Task: estimate the DFT-r2SCAN result for a single aluminum impurity atom in anti-CdI2-type disilver monofluoride (remark: it replaces Ag).
Answer: heat of solution ΔH<sub>sol</sub> at the solubility limit 5.02 eV and solute misfit volume 8.4 Å³ per solute atom

Q: What does DFT-r2SCAN give for a single yttrium impurity atom in zirconium platinum silicide (ZrPtSi) in No. 62 (remark: it replaces Zr)?
A: The heat of solution ΔH<sub>sol</sub> at the solubility limit is 0.48 eV and the solute misfit volume is 5.2 Å³ per solute atom.

Q: What does DFT-r2SCAN give for a single antimony impurity atom in cobalt gallium germanide (Co<sub>3</sub>Ga<sub>2</sub>Ge) in No. 65 (remark: it replaces Ge)?
A: The heat of solution ΔH<sub>sol</sub> at the solubility limit is 1.11 eV and the solute misfit volume is 7.8 Å³ per solute atom.

Q: What does DFT-r2SCAN give for a single aluminum impurity atom in zirconium iron phosphide (ZrFe<sub>4</sub>P<sub>2</sub>) in No. 136 (remark: it replaces Fe)?
A: The heat of solution ΔH<sub>sol</sub> at the solubility limit is 0.82 eV and the solute misfit volume is 0.5 Å³ per solute atom.

Task: estimate the DFT-r2SCAN result for a dilute Ga solute in ZrIn3 in I4/mmm (remark: it replaces In).
Answer: heat of solution ΔH<sub>sol</sub> at the solubility limit 0.09 eV and solute misfit volume -7.0 Å³ per solute atom

Q: What does DFT-r2SCAN give for a single scandium impurity atom in MnP-type nickel monosilicide in No. 62 (remark: it replaces Si)?
A: The heat of solution ΔH<sub>sol</sub> at the solubility limit is 2.03 eV and the solute misfit volume is 6.9 Å³ per solute atom.

Q: What does r²SCAN+rVV10 give for a dilute Ta solute in hexagonal Sb2Te in P-3m1 (remark: it replaces Sb)?
A: The heat of solution ΔH<sub>sol</sub> at the solubility limit is 1.32 eV, the solute misfit volume is -8.1 Å³ per solute atom and the solute magnetic moment is 1.0 μ_B.

Q: What does DFT-r2SCAN give for a single copper impurity atom in scandium zirconium nitride (ScZrN<sub>2</sub>) in No. 123 (remark: it replaces Sc)?
A: The heat of solution ΔH<sub>sol</sub> at the solubility limit is 1.35 eV and the solute misfit volume is -0.4 Å³ per solute atom.